DFT results

Formula; Case; Functional; Remark; ⁶⁷Zn quadrupole coupling constant (C_Q) [MHz]
reduced-density amorphous InGaZnO₄ (ρ = 5.53 g cm⁻³); "Zn atom (bonded to 4 O; 4.00 Å from the defect) at an O vacancy (charge 0; the missing O was bonded to 1 In, 1 Ga and 1 Zn; nearest metals Zn at 1.4 Å, Ga at 1.7 Å, In at 1.9 Å, Zn at 2.8 Å and Zn at 3.4 Å)"; HSE06 on r2SCAN geometries; "such values missed their lab check; a learned potential made the glass"; 23.7